1. substrate-free 1L 2H-MoS2 with one Ag adatom: hybrid DFT (HSE06) (remark: the carrier is lower when delocalised; such values missed their lab check) (0/-) level relative to the valence band maximum 2.57 eV, (0/-) level's depth below the conduction band minimum -0.35 eV, vacuum-referenced (0/-1) charge transition level -3.81 eV